Simulation summary

At the r2SCAN+rVV10 level, the lithium zinc selenide Li₂ZnSe₂ [P3m1] shows an energy above hull (E_hull) of 35 meV per atom, an E_coh of 3.21 eV per atom and a ρ of 4.20 g cm⁻³.

At the r2SCAN level, Nd₃Co₃Ga intermetallic [Cmcm] (remark: 4f moments left out) shows a logarithmic volume derivative of the magnetic moment of 1.52 and a hydrostatic bulk modulus of 67.7 GPa.

At the r2SCAN+U+rVV10 level, Co(PF₆)₂ [P1̄] shows a G-modulus of 18.9 GPa, a Young modulus of 46.8 GPa, a ν of 0.24, a ρ of 3.53 g cm⁻³, a hydrostatic bulk modulus of 28.1 GPa and a universal anisotropy of 0.83.

At the r2SCAN level, Ni2IrPt [P4/mmm] shows a theoretical E_gap with SO coupling of 0.00 eV.